Calculated properties

[hybrid DFT (HSE06)] CaBi(AsO4)Cl2 (P-1): calculated band-gap energy = 4.58 eV
[r2SCAN+rVV10] ruthenium indium arsenide RuInAs2 (P3m1, trigonal): average volume per atom = 19.4 Å3/atom
[DFT (r2SCAN)] titanium germanide Ti7Ge (C2/m, monoclinic): average volume per atom = 16.9 Å3/atom
[DFT (r2SCAN)] Tl5PbSi3 (Cmce): E_form = 0.03 eV/atom
[DFT (r2SCAN)] CaAu3BiF2 (P4/nmm): E_form = -1.53 eV/atom
[r2SCAN+U] calcium niobium vanadium oxide Ca2NbVO6 (P21/c, monoclinic): magnetic moment = 0.00 μB/atom
[r2SCAN+rVV10] YPtTiTe5 (P4/nmm): E_form = -0.67 eV/atom
[r2SCAN+rVV10] cesium manganese thallium antimonide CsMn2TlSb2 (P4mm, tetragonal): compression modulus = 25 GPa